Formula	Symmetry	System	Theory	Result
ordered Hf0.5Zr0.5O2	P21, #4	Rh_Hf defect, atomically ordered alloy	DD-RSH-CAM	d_min(Rh–O), q = 0 1.93 Å; off-centre displacement of the Rh atom at charge 0 0.28 Å; d_min(Rh–O), q = -1 1.98 Å; off-centre displacement of the Rh atom at charge -1 0.34 Å; d_min(Rh–O), q = -2 2.07 Å; off-centre displacement of the Rh atom at charge -2 0.29 Å
cubic scandium sesquioxide	Ia-3, #206	Rh_Sc defect, substitutional site 8a, coordination number 6 with O ligands, mean bond length at the site 2.12 Å	DFT-HSE06	d_min(Rh–O), q = -1 2.13 Å; off-centre displacement of the Rh atom at charge -1 0.00 Å; d_min(Rh–O), q = -2 2.36 Å; off-centre displacement of the Rh atom at charge -2 0.01 Å; d_min(Rh–O), q = -4 2.05 Å; off-centre displacement of the Rh atom at charge -4 1.22 Å
rhombohedral LaAlO3	R-3c	Rh on La's site	DD-RSH-CAM	d_min(Rh–O), q = 0 1.89 Å; off-centre displacement of the Rh atom at charge 0 1.00 Å; d_min(Rh–O), q = -1 2.11 Å; off-centre displacement of the Rh atom at charge -1 0.88 Å; d_min(Rh–O), q = -2 2.33 Å; off-centre displacement of the Rh atom at charge -2 0.53 Å